Q: What does r²SCAN give for cotunnite-type strontium hydride (space group Pnma)?
A: The energy required to liberate one H2 molecule is 1.98 eV per molecule and the first-stage gravimetric H2 release capacity is 2.25 %.

Task: estimate the r²SCAN result for AlFeLiH6 (space group P63).
Answer: energy required to liberate one H2 molecule 0.24 eV per molecule and first-stage gravimetric H2 release capacity 4.73 %

Q: What does r²SCAN give for NaBH4 (space group Pnma)?
A: The energy required to liberate one H2 molecule is 0.95 eV per molecule and the first-stage gravimetric H2 release capacity is 5.77 %.

Q: What does r²SCAN give for ZnRb3H5 (space group I4/mcm)?
A: The energy required to liberate one H2 molecule is 1.03 eV per molecule and the first-stage gravimetric H2 release capacity is 0.31 %.

Q: What does r²SCAN give for Li2B12H12 (space group Fm-3) (remark: the crystal is unstable)?
A: The energy required to liberate one H2 molecule is 0.87 eV per molecule.